First-principles data

Calculations on D0a NbNi3 (-3% biaxial strain in the (001) plane) with PET-MAD-S 1.6 (machine-learned potential) yield an E(ε) − E(0) of 25.44 meV per atom and a mean in-plane stress (negative in compression) of -11.74 GPa.

Calculations on GeSi2O6 (space group C222, #21) (-0.5% biaxial strain in the (001) plane) with HSE06@PBE yield a theoretical minimum vertical band gap of 6.615 eV.